DFT results

| formula | space group | method | remark | total energy with respect to the P63/mmc structure [meV/atom] |
|---|---|---|---|---|
| orthorhombic boron nitride | Fmm2 | LDA (VWN) | doubtful: it includes the strain energy of another functional's geometry | 0.22 |